DFT results

compound  space group  system  method  remark  result
CoAl  Pm-3m  under a constant hydrostatic pressure of 4 GPa, in tension along [100], other stresses relaxed, stress and strain counted from the hydrostatic state  GGA-PBEsol  -  σ_true (tension, ε = 1%) 2.17 GPa; σ_true (tension, ε = 2.5%) 4.85 GPa; σ_true (tension, ε = 5%) 8.30 GPa; σ_true (tension, ε = 7.5%) 11.3 GPa; σ_true (tension, ε = 10%) 14.0 GPa; σ_true (tension, ε = 12.5%) 15.5 GPa
H-covered InN(0001)  -  reaction SiH2Cl2(g) + H* → SiH2Cl* + HCl(g) (exchange with a surface group; the molecule's Cl atom bonds to the surface group's H atom, and the rest of the molecule stays on the surface) at a surface In atom, H on three top atoms in four, 1.30 nm² cell  HSE06-D3(BJ)//r2SCAN+rVV10  not checked against measurements; other bonds change too  reaction energy ΔE, separated reactants → separated products 0.31 eV; reaction energy from separated reactants to adsorbed products, before desorption -0.52 eV; E_des of the gaseous product 0.83 eV
CHCN surface species on a NiAl(100) slab with aluminum termination  -  -  rev-vdW-DF2  -  Bader charge on the adsorbate (net) -1.80 e; Δφ on adsorption at 1.0 nm² per adsorbate -0.23 eV; maximum harmonic vibrational wavenumber of the adsorbate 3096 cm-1
wurtzite ZnO  P63mc  Cu on Zn's site next to In on Zn's site, in its lowest form at each charge  r²SCAN  not checked against measurements  lowest of the three principal elastic dipole components, charge +1, Fermi level pinned to the VBM (positive = lattice dilation) 5.5 eV; intermediate principal double-force moment of the defect (elastic dipole, positive = expansive), charge +1, Fermi level at the top of the valence band 8.0 eV; largest elastic dipole eigenvalue at charge +1, Fermi energy at the valence-band maximum (positive if the lattice expands) 10.6 eV